First-principles data

According to HSE12s, Ca3MoO6 (R-3, rhombohedral) has a lowest q = 0 optical phonon frequency ν_opt (minus sign if imaginary) of 115.1 1/cm.
According to r²SCAN, GaAl3AsSb3 (R3m) (remark: without LO-TO splitting) has a maximum zone-center phonon frequency (no LO-TO splitting) of 357 1/cm.
At the PBEsol level, Be2CuGaS4 (I-42m) shows a hole conductivity effective mass (directional harmonic mean) of 0.545 m0, a Hill shear modulus of 49.57 GPa, a Young's modulus E in the Hill approximation of 126.3 GPa, a single-crystal elastic constant C11 of 136.2 GPa and a single-crystal elastic constant C12 of 68.95 GPa.
At the HSE12s level, LaLiSTe (R-3m, rhombohedral) (under biaxial strain of -0.75% in the (10-10) plane) shows an atomic volume of 27.5 Å³/atom.
At the PBEsol level, Sc2S3 (P21/m, monoclinic) (remark: without LO-TO splitting) shows a maximum zone-center phonon frequency (no LO-TO splitting) of 379 1/cm.
According to PET-MAD-S 1.6 (machine-learned potential), Hf4PtRh (P4/mmm) has an incompressibility of 132 GPa.
According to LAK, Ti2Se (P63/mmc) (-3.6% biaxial strain in the (0001) plane, other dimensions held) has an electronic density of states near the Fermi level (within about 0.2 eV) of 0.512 states/eV per atom, a strain energy per atom of 32.90 meV per atom and an average in-plane stress (tensile positive) of -9.434 GPa.
At the r²SCAN level, Y2ScRh3Ni3In3 (Imm2, orthorhombic) (under biaxial strain of -0.5% in the (010) plane) shows a calculated VBM–CBM gap of 0.00 eV.